DFT results

When ordered CdS0.5Te0.5 [P3m1, No. 156] is calculated with Stillinger-Weber (force field), the volume is 29.1 Å³ per atom.